Computed values

1. MgO in Fm-3m, Rh at the Mg position, 1/27 substitution: r2SCAN substitution energy 5.88 eV
2. Ba2CuZn3Sn4 in C222, Ge at the Sn position (site 1 of 3), 1/12 substitution: r2SCAN substitution energy 0.25 eV
3. In2Se in P-3m1, Cd at the In position, 1/18 substitution: PBEsol substitution energy -0.02 eV
4. A15 Nb3Al in Pm-3n, Cr at the Nb position, 1/24 substitution: r2SCAN substitution energy 0.44 eV
5. BC8 Si, Be at a substitutional site, 1/64 substitution: PET-OMat-S (machine-learned potential) substitution energy 1.03 eV
6. NbMo3Se7Te in P1, Al substituting for Mo (next to 5 Se and 1 Te), 1 in 6: r2SCAN+D3(BJ) substitution energy 2.44 eV
7. TaRhAl2 in P4/mmm, W at the Ta position, 1/8 substitution: TPSS (remark: doubtful: it includes the strain energy of another functional's geometry) substitution energy 0.85 eV
8. LaRhPdGa2 in I-4m2, Si at the Ga position, 1/10 substitution: r2SCAN+SOC (remark: doubtful: it includes the strain energy of another functional's geometry) substitution energy -0.40 eV
9. TiIr2 in C2/m, Pt at the Ir position (next to 7 Ir and 5 Ti), 1/24 substitution: PET-OMat-S (machine-learned potential) substitution energy -0.24 eV
10. ordered In0.2Ga0.8P0.6As0.4 in I-4m2, Ge at the As position, 1/6 substitution: PBEsol substitution energy 1.07 eV
11. ordered Hf0.5Zr0.5Ge in Pmc21, As at the Ge position (next to 2 Ge, 4 Hf and 3 Zr), 1/16 substitution: PET-OMat-S (machine-learned potential) substitution energy -0.02 eV
12. Nb3Au2 in I4/mmm, Cu at the Au position, 1/10 substitution: HSE06 substitution energy 0.46 eV
13. La2Y2Zr3O12 in R-3, Sc at the La position, 1/4 substitution: PET-MAD-S 1.6 (machine-learned potential) substitution energy 0.46 eV
14. Nb5Si3 in P63/mcm, Rh at the Si position, 1/12 substitution: HSE06 substitution energy 1.02 eV
15. MgRuIn2 in Cmcm, Os at the Ru position, 1/6 substitution: r2SCAN+rVV10 substitution energy 0.78 eV
16. Rb2TeO2F4 in I4/m, Sr at the Rb position, 1/8 substitution: rev-vdW-DF2 (remark: doubtful: it includes the strain energy of another functional's geometry) substitution energy -2.36 eV
17. PtPd2Al in Fmmm, Sn at the Al position, 1/8 substitution: PBEsol substitution energy 0.91 eV
18. Ga3Al2N2As3 in Cm, Pb at the Al position (next to 2 N), 1/8 substitution: PBEsol+D3(BJ) (remark: doubtful: it includes the strain energy of another functional's geometry) substitution energy 2.00 eV
19. BaAu2GaGe in Cmme, In substituting for Ga, 1 in 6: WC (remark: doubtful: it includes the strain energy of another functional's geometry) substitution energy 0.17 eV
20. wurtzite InAs in P63mc, Ag substituting for In, 1 in 18: optB88-vdW (remark: doubtful: it includes the strain energy of another functional's geometry) substitution energy 1.76 eV
21. SrZn3Sb3 in R-3, Pb at the Sb position, 1/12 substitution: HSE06 (remark: doubtful: it includes the strain energy of another functional's geometry) substitution energy 0.96 eV
22. ordered Mg3In0.75Ga0.25 in P4/mmm, Au at the Mg position (site 4 of 5), 1/48 substitution: MS-B86bl (remark: doubtful: it includes the strain energy of another functional's geometry) substitution energy -0.91 eV
23. Au7InSn2Sb2 in Fmmm, Ga at the Au position (6-fold site), 1/14 substitution: PBEsol (remark: doubtful) substitution energy 0.18 eV
24. ordered Ga0.75Al0.25P0.25As0.75 in Pc, Hg at the Al position, 1/4 substitution: WC (remark: doubtful: it includes the strain energy of another functional's geometry) substitution energy 1.32 eV
25. AuAg4Ga in Amm2, Sn substituting for Ga, 1 in 6: PET-MAD-S 1.6 (machine-learned potential) substitution energy 0.19 eV
26. Ti3Sn in Pm-3m, Au at the Sn position, 1/8 substitution: PBEsol substitution energy -0.08 eV
27. YInO3 in P63cm, Gd at the Y position (site 2 of 2), 1/6 substitution: HSE06 (remark: doubtful: it includes the strain energy of another functional's geometry) substitution energy 0.42 eV
28. MgLi3 in Pm-3m, Pb at the Li position, 1/24 substitution: PBEsol+D3(BJ) (remark: doubtful: it includes the strain energy of another functional's geometry) substitution energy -1.18 eV
29. SrCuTaS4 in P21/m, Mg at the Cu position, 1/4 substitution: optB88-vdW (remark: doubtful: it includes the strain energy of another functional's geometry) substitution energy -0.53 eV
30. alpha-CuInSe2, As at the Se position, 1/16 substitution: r2SCAN+D3(BJ) (remark: doubtful: it includes the strain energy of another functional's geometry) substitution energy 1.08 eV
31. TaMo3S7Se in P3m1, Cl at the Se position, 1/4 substitution: r2SCAN+D3(BJ)+SOC (remark: doubtful: it includes the strain energy of another functional's geometry) substitution energy 0.44 eV
32. Cr3C2 in Cmcm, In at the Cr position (site 1 of 2), 1/18 substitution: r2SCAN substitution energy 4.37 eV